First-principles data

Calculations on the (100) surface of HgZn4S3Se2 [Imm2] (3.9 Å film) with HSE yield a theoretical smallest direct gap of 2.945 eV. With PBEsol+DMFT, we obtain for CoPt [#164] a theoretical band gap of 0.0 eV. In the lab, CoPt (phase not stated) shows a band gap of 0 eV (metallic, no gap). With GGA-PBEsol, we obtain for Pd₈Pt₄TiZr₃ [#139] a volume of 15 Å³ per atom. With SevenNet-l3i5 (machine-learned potential), we obtain for PtSr₃ [#182] an elastic constant C44 of 10.11 GPa, a Poisson's ratio (Hill average) of 0.297, a longitudinal speed of sound in a polycrystal of 2.695 km/s, a transverse speed of sound in a polycrystal of 1.449 km/s and an elastic Debye temperature of 138.0 K. Calculations on Ba3Sr3Bi2SbCl3 [Cm] with DFT-LDA (remark: doubtful: it includes the strain energy of another functional's geometry) yield a formation energy of -1.6 eV per atom. With r2SCAN+rVV10, we obtain for a neutral O vacancy (next to 1 Mn and 1 Ti) in Ba₃MnO₉Ti₂ [#164] (30-atom supercell) a net spin moment of the cell of 8 μB and a largest spin moment on one atom of 3.319 μB. With r²SCAN, we obtain for a (101)-oriented surface of AuNi₂Sn [#139] (d_slab = 4.4 Å) a mean distance to the nearest neighbour of 2.575 Å, a distance between the film's outermost nuclei of 2.716 Å and a shortest distance between two atoms of 2.527 Å. With MACE-MPA-0 (machine-learned potential), we obtain for the (110) surface of Zr3GaN [Cmcm] (9.7 Å film) a surface energy of 1.9 J/m². Calculations on the (100) surface of CaPt2Ga2 [I4/mmm] (4.1 Å film) with r²SCAN yield a work function of 3.7 eV. Calculations on a neutral H interstitial in CuMg₁₄Nb [#187] (48-atom simulation cell, with respect to the elemental phases) with GGA-PBEsol yield a formation energy of -0.4 eV. Calculations on Sc4PdNi2Ag [R-3m] with HSE03 yield a density of states within about 0.4 eV of the Fermi level of 0.573 states/eV per atom. With vdW-DF3-opt2, we obtain for Ti on the Sn site in a sheet of HfS₆SnZr (site fraction 1/4) an electron affinity of 6.0 eV.